DFT results

B1 lutetium monoselenide, (110) facet, 4.0 Å slab by PBE+D4 => work function 3.18 eV
half-Heusler titanium nickel tin, (110) facet, 6.2 Å slab by DFT-PBEsol => mean distance to the nearest neighbour 2.484 Å, distance between the film's outermost nuclei 4.441 Å, shortest distance between two atoms 2.400 Å
V2WGe6 (vanadium tungsten germanide) (space group C222), (001) facet, 6.6 Å slab by DFT-PBE => surface energy 1.44 J/m2
ordered Ga0.5Al0.5Sb (space group P3m1), (11-20) facet, 4.4 Å slab by DFT (r2SCAN) => ionization energy 5.44 eV
ZrO2 (zirconium dioxide) (space group P4_2/nmc) by DFT (r2SCAN) => highest zone-centre vibration of the computed cell 702.6 cm⁻¹
orthorhombic silver selenide, (100) facet, 9.0 Å slab by HSEsol => computed smallest direct gap 1.819 eV; vs lab value: bulk Ag2Se (P212121): band gap = 0.07 eV (approximate)
wurtzite cadmium selenide (space group P6_3mc), (10-10) facet, 7.6 Å slab by HSE06@PBE => computed smallest direct gap 2.051 eV; vs lab value: bulk CdSe (hexagonal, P63mc): band gap = 1.75 eV (293 K)
L1₁-ordered CuPt, (11-20) facet, 6.8 Å slab by DFT-PBEsol => density of states within about 0.2 eV of the Fermi level 0.680 states/eV per atom
reidite (ZrSiO4) (space group I41/a), (001) surface, 5.3 Å film by DFT (LDA) (remark: doubtful: it includes the strain energy of another functional's geometry) => surface energy 1.36 J/m2
W2MoS6 (tungsten molybdenum sulfide) (space group Cm), two-dimensional crystal, 2 ML by r²SCAN+D3(BJ) (remark: doubtful) => electron affinity 4.10 eV
ZnSiN2 (zinc silicon nitride) (space group R-3m) by HSE06@PBE => computed band gap 3.62 eV
C54-titanium disilicide, (010) facet, 4.1 Å slab by DFT (LDA) => density of states within about 0.2 eV of the Fermi level 0.748 states/eV per atom
TiPtPd2Si4 (titanium platinum palladium silicide) (space group Pm), neutral Si-on-Pt antisite, 32-atom simulation cell, with respect to the elemental phases by MS2 (remark: doubtful: it includes the strain energy of another functional's geometry) => defect formation energy 2.74 eV
Li2H2SeO5 (space group P21), N substituting for O (site 3 of 5), 5% N by HSE06@PBE (remark: doubtful) => computed widest gap near the Fermi level 2.992 eV
low quartz (silica), B replacing Si, 1/9 substitution by DFT-PBE => lattice constant a 4.986 Å, lattice constant c 5.445 Å, mean distance from the doped site to its 4 nearest neighbours 1.471 Å, change in volume per atom -3.190 %
MgGa3 (space group P63/mmc), Pb substituting for Mg, 1 in 6 by DFT (r2SCAN) => lattice constant a 5.883 Å, lattice constant c 5.031 Å
GaIn2PAs2 (space group Imm2) by DFT-PBE => bulk modulus 55 GPa
PrFe2GaSb (praseodymium iron gallium antimonide) (space group I4mm), (100) facet, 8.2 Å slab by DFT (LDA) (remark: doubtful) => work function 4.34 eV
TiSi2O6 (space group C2), Ag replacing Ti, 1/4 substitution by r²SCAN+D3(BJ)-ATM (remark: doubtful: it includes the strain energy of another functional's geometry) => substitution energy 13.32 eV
intermetallic W2Mo (space group Cmme) by DFT (r2SCAN) => density of states within about 0.2 eV of the Fermi level 0.460 states/eV per atom
In2ZnTe2Se2 (space group Fmm2) by DFT (r2SCAN) => volume 31.1 Å³/atom
intermetallic Li2MgAg4Zn (space group R-3m), (10-10) facet, 3.9 Å slab by DFT-PBE => work function 3.48 eV
In5NAs4 (space group R3m) by DFT-PBE => volume 26.7 Å³/atom
ordered Ga0.5Al0.5N (space group Cm), (010) facet, 7.9 Å slab by PBE+D3 => computed band gap 2.15 eV
R8 Ge (space group R-3), (11-20) surface, 12.5 Å film, hydrogen-capped by DFT (LDA) (remark: doubtful: it includes the strain energy of another functional's geometry) => surface energy relative to the bulk and H2 molecules 0.163 J/m²
InAlN2 (space group R3m), (11-20) surface, 6.6 Å film by HSE06@PBE => computed band gap 2.04 eV; vs lab value: Al0.5In0.5N (alloy, wurtzite, P63mc): optical gap = 2.56 eV (film, sputtered on sapphire, degenerate n-type 10^20-10^21 cm-3, Burstein-Moss shifted)
Si2CGe (space group P-4m2), neutral Ge-on-Si antisite (next to 2 C), 32-atom simulation cell, with respect to the elemental phases by DFT-PBEsol => defect formation energy 0.41 eV
eta2-CuAl by DFT (LDA) => density of states within about 0.2 eV of the Fermi level 0.197 states/eV per atom
CdO (cadmium oxide) (space group Fm-3m) by DFT-PBE => energy of formation -1.00 eV/atom; vs lab value: formation enthalpy = -254.6 kJ/mol (cubic, 293 K)
In4TeSeS2 (space group P3m1) by PET-OMat-S+D3(BJ) (machine-learned potential) => energy of formation -0.47 eV/atom
ordered Na0.25Li1.75O (space group P-43m), Cd replacing Na, 1/4 substitution by LAK => computed widest gap near the Fermi level 3.291 eV, computed gap between filled and empty levels 0.684 eV
La2O2Se (space group P-3m1), Sb substituting for Se, 1 in 6 by DFT-PBEsol => substitution energy 3.53 eV